With r2SCAN meta-GGA, we obtain for a Zn atom (bonded to 4 O; 3.22 Å from the defect) at an O vacancy with two H 4.1 and 4.2 Å away (charge 0; as two H on metals; the missing O was bonded to 4 In; the metals nearest to the vacant site are In at 2.3 Å, In at 2.6 Å, In at 2.6 Å, In at 2.8 Å and Zn at 3.0 Å) in amorphous indium zinc oxide with an atomic In:Zn ratio of 1:2 (remark: such values missed their lab check; a learned potential made the glass) a QCC C_Q for Zn-67 of 42.4 MHz and an EFG tensor asymmetry of 0.77.

With r2SCAN with semicore states, we obtain for a Zn atom (bonded to 4 O at 1.90 to 2.00 Å) in amorphous gallium zinc oxide with an atomic Ga:Zn ratio of 1:2 (pristine, quenched model 7) (remark: such values missed their lab check; a learned potential made the glass) a QCC C_Q for Zn-67 of 15.3 MHz.